Calculated properties

Formula & System & Functional & Remark & Desorption energy of the etch product [eV] \\
\hline
fluorinated monoclinic HfO2(-111), with 18.3 F per nm² & reaction Hf(NMe2)4* → Hf vacancy + Hf(NMe2)4(g) at a top Hf atom (originally bonded to 6 F; already out on the surface, 6.3 Å from its lattice site), in a rebuilt form of the surface, 1.31 nm² cell & rev-vdW-DF2//r2SCAN+rVV10 & not checked against measurements; includes a rearrangement of the surface; the surface has many rebuilt forms, and lower ones may exist; the surface is metastable, as it has a lower form & 2.57 \\